Calculated properties

[ωB97M-V//ωB97X-D3(BJ)] the gas-phase dissociation Mn(EtCp)(OH)⁺ → Mn(EtCp)⁺ + OH (remark: not checked against measurements): ΔE of dissociation at 0 K = 3.28 eV
[G0W0@ωB97X-D3(BJ)//ωB97X-D3(BJ)] gaseous SiHFBr2, name: dibromofluorosilane (remark: not checked against measurements): ionisation energy of occupied level 10, counted from the highest, degenerate levels grouped = 24.6 eV, ionisation energy of occupied level 11, counted from the highest, degenerate levels grouped = 25.2 eV, ionisation energy of occupied level 12, counted from the highest, degenerate levels grouped = 37.9 eV
[rev-vdW-DF2 on r2SCAN+rVV10 geometries] amorphous CaMgSi2O6, one N2 molecule, at one cell's lowest site, centred 2.09 Å from the nearest atom of the undisturbed glass, closest contact N to O 2.60 Å (remark: not checked against measurements; a learned potential made the glass; bonds of the glass change): incorporation energy E_inc (free-gas reference, negative means bound) = 0.86 eV
[RPBE] supported Pd_2 cluster on bare RuO2(110), lowest-lying isomer found, unreacted with the support (remark: the same calculation in r2SCAN+rVV10 missed its lab check; the slab's magnetism may be an artefact): binding energy per atom relative to isolated adatoms (positive = bound) = 0.22 eV, reaction energy for cluster(N) → cluster(N−1) + isolated adatom, all adsorbed = 0.44 eV, average energy per atom needed to remove all atoms of the cluster from the surface to vacuum as free atoms = 1.84 eV
[RPBE on rescaled r2SCAN geometries] CuAl2 (copper dialuminide) (I4/mcm), interstitial O paired with Ru substituting for Cu, θ phase, 96-atom host supercell (remark: not checked against measurements): binding energy (most stable structure identified, positive for attraction and negative for repulsion) = 0.123 eV
[DFT (r2SCAN)] amorphous 2:3:1 indium-gallium-zinc oxide, O atom (bonded to 1 In, 1 Ga and 1 Zn; 3.28 Å from the defect) at an O vacancy holding one H (charge +1; as H on metal; the missing O was bonded to 2 In and 2 Ga; nearest metals Ga at 1.9 Å, In at 2.3 Å, Ga at 2.5 Å, In at 2.8 Å and Ga at 3.6 Å) (remark: such values missed their lab check; a learned potential made the glass): ¹⁷O quadrupolar coupling constant C_Q = 3.61 MHz, ηQ = 0.60
[rev-vdW-DF2] α-quartz SiO2(10-10) with a vicinal silanol density of 7.6 nm⁻², band of the Si-O stretch of OH bonded to Si (one mode per cell) at the reacting site before the step O-H* + SiMe3(NMe2) → O-SiMe3* + HNMe2, cell area 1.3 nm²: average length of the bonds undergoing the stretching vibration = 1.649 Å
[DFT (LDA)] wurtzite ZnS with Mg on 41.7% of the cation sites, stress-free, one quasi-random Zn28Mg20S48 cell, single domain (remark: not checked against measurements): piezoelectric stress constant e33 = 0.42 C/m², piezoelectric stress constant e31 = -0.23 C/m², piezoelectric stress constant e15 = -0.17 C/m², effective piezoelectric stress coefficient e31,f of a clamped film = -0.40 C/m²